At the r²SCAN with HSE06 band edges level, a H interstitial defect (Hᵢ) in NaAgZnF₄ [Imma, no. 74] (in the growth regime where the defect forms most readily) shows an E_form at the VBM (q = +1) of -0.46 eV. According to r²SCAN with HSE06 band edges, a native O interstitial (Oᵢ) in Ca₂Zr₃O₈ [C2/m, no. 12] (in the growth regime where the defect forms most readily) has an E_form at the VBM (q = +2) of -0.23 eV and an E_form at the VBM (q = +1) of 0.80 eV. At the r²SCAN with HSE06 band edges level, Pm replacing K (PmK) in K₄B₁₀O₁₅(OH)₄ [C2/c, no. 15] (Wyckoff position 8f (0.22, 0.39, 0.35), at the chemical potential limit most favorable to the defect) shows an E_form at the VBM (q = +1) of 0.92 eV. According to r²SCAN with HSE06 band edges, C replacing O (CO) in delta-SrSiO₃ (Wyckoff 2i, x = 0.44, y = 0.69, z = 0.86, growth conditions giving the defect its lowest formation energy) has an E_form at the VBM (q = +4) of -1.91 eV, an E_form at the VBM (q = +3) of -1.33 eV and an E_form at the VBM (q = +2) of -0.52 eV.